First-principles data

GaP with 4×10¹⁶ cm⁻³ Mg at −0.4% strain by effective-mass theory with HSE06 parameters and dopant level -> impurity binding energy 46.7 meV, root-mean-square radius 2.46 nm
+0.6% strained GaAs with Hg doping of 2 × 10¹⁶ cm⁻³ by VASP (PBEsol) -> impurity binding energy 23.9 meV, root-mean-square radius 3.92 nm
GaP with 3×10¹⁶ cm⁻³ Cd at +0.6% strain by effective-mass theory with HSE06 parameters and dopant level -> impurity binding energy 60.6 meV, root-mean-square radius 1.93 nm
1×10¹³ cm⁻³ P-doped SiC with +0.6% lattice strain by VASP (PBEsol) -> impurity binding energy 44.0 meV, root-mean-square radius 2.98 nm, temperature of free-carrier freeze-out 49.4 K
+0.6% strained GaP with Be doping of 8 × 10¹⁶ cm⁻³ by VASP (PBEsol) -> impurity binding energy 43.0 meV, root-mean-square radius 2.59 nm, temperature of free-carrier freeze-out 156 K
GaAs (dopant: Ge, dopant density: 1×10¹⁵/cm³, applied strain: +0.5%) by VASP (r²SCAN) -> impurity binding energy 25.7 meV, root-mean-square radius 3.71 nm, temperature of free-carrier freeze-out 57.6 K
GaAs containing 4×10¹⁴ Si atoms/cm³ and strained by +0.15% by VASP (r²SCAN) -> impurity binding energy 27.8 meV, root-mean-square radius 3.74 nm, temperature of free-carrier freeze-out 50.6 K
silicon doped with 1×10¹⁶ cm⁻³ gallium and strained by +0.3% by VASP (PBEsol) -> impurity binding energy 43.2 meV, root-mean-square radius 2.55 nm
InP with 1×10¹⁵ cm⁻³ Zn at +0.5% strain by VASP (r²SCAN) -> impurity binding energy 39.2 meV, root-mean-square radius 2.59 nm, temperature of free-carrier freeze-out 73.5 K
InP (dopant: Si, dopant density: 1.2×10¹⁵/cm³, applied strain: +0.52%) by VASP (r²SCAN) -> impurity binding energy 73.8 meV, root-mean-square radius 1.60 nm, temperature of free-carrier freeze-out 122 K
InP containing 2×10¹⁴ Ca atoms/cm³ and strained by +0.6% by VASP (r²SCAN) -> impurity binding energy 28.9 meV, root-mean-square radius 3.38 nm, temperature of free-carrier freeze-out 48.3 K
InP with 1.2×10¹⁵ cm⁻³ Cd at +0.52% strain by VASP (r²SCAN) -> impurity binding energy 43.0 meV, root-mean-square radius 2.39 nm, temperature of free-carrier freeze-out 80.8 K
Si with 3×10¹⁴ cm⁻³ As at −0.4% strain by VASP (r²SCAN) -> impurity binding energy 39.3 meV, root-mean-square radius 2.89 nm, temperature of free-carrier freeze-out 55.8 K
GaP with 1×10¹⁵ cm⁻³ Zn at +0.5% strain by VASP (r²SCAN) -> impurity binding energy 53.9 meV, root-mean-square radius 2.14 nm
+0.5% strained InP with Mg doping of 2 × 10¹⁶ cm⁻³ by VASP (PBEsol) -> impurity binding energy 29.3 meV, root-mean-square radius 3.40 nm, temperature of free-carrier freeze-out 95.1 K
Si:Al ([Al] = 2×10¹³ cm⁻³, strain ε = +0.315%) by effective-mass theory with HSE06 parameters and dopant level -> impurity binding energy 43.9 meV
Si with 3×10¹⁴ cm⁻³ B at −0.55% strain by VASP (PBEsol) -> impurity binding energy 36.0 meV, root-mean-square radius 2.99 nm, temperature of free-carrier freeze-out 59.5 K
SiC with 3×10¹³ cm⁻³ N at +0.15% strain by effective-mass theory with HSE06 parameters and dopant level -> impurity binding energy 44.9 meV
+0.6% strained GaAs with Mg doping of 2 × 10¹⁶ cm⁻³ by VASP (r²SCAN) -> impurity binding energy 19.2 meV, root-mean-square radius 4.86 nm, temperature of free-carrier freeze-out 82.2 K
InP containing 1×10¹⁴ Ge atoms/cm³ and strained by −0.3% by VASP (PBEsol) -> impurity binding energy 77.5 meV, root-mean-square radius 1.66 nm, temperature of free-carrier freeze-out 97.5 K